Formula & Case & Theory & Remark & Result \\
\hline
bare α-Al2O3(0001) & C atom (bonded to O and Co, and to O of the surface) of intact adsorbed dicobalt hexacarbonyl tert-butylacetylene, coverage 0.73 per nm² & r2SCAN ΔSCF on r2SCAN+rVV10 geometries & not checked against measurements; a bond of the surface opens & initial-state part of the C 1s shift (relative to C bonded to O and Co in gaseous CCTBA, a mean over 6 such atoms) 1.24 eV \\
(2×1)-reconstructed Si(100) surface with each dimer atom capped by one Cl & C atom (in C4H10AlO; bonded to 3 H and Al) of reacted AlMe2(OiPr) (split into C4H10AlClO (with Cl from the slab, with no bond to the surface) and CH3 (on Si)), coverage 0.85 per nm² & r2SCAN ΔSCF on r2SCAN+rVV10 geometries & not checked against measurements; other products may be lower & initial-state part of the C 1s shift (relative to C bonded to 3 H and Al in gaseous AlMe2(OiPr)) 0.50 eV \\
clean (100) facet of the cubic polymorph of TaN (distorted structure) & C atom (bonded to 3 H and C; one of 6 alike) of intact adsorbed W(NtBu)2(NMe2)2, coverage 0.65 per nm² & r2SCAN ΔSCF on r2SCAN+rVV10 geometries & not checked against measurements; the thin slab distorts; the surface is metastable, as it has a lower form; the slab is probably too thin, so it may be 0.4 eV off; at best metastable, as a reacted form is lower; a bond of the surface opens & initial-state part of the C 1s shift (relative to C bonded to 3 H and C in gaseous W(NtBu)2(NMe2)2, after adding the adsorbate-free surface's work function) 0.50 eV \\
clean Si0.5Ge0.5(100)-p(2×2) with buckled dimers & C atom (bonded to O, and to Si of the surface) of intact adsorbed CO, coverage 0.82 per nm² & r2SCAN ΔSCF on r2SCAN+rVV10 geometries & not checked against measurements; one random arrangement of the alloy & initial-state term of ΔEB(C 1s) relative to C attached to O in CO gas 1.48 eV \\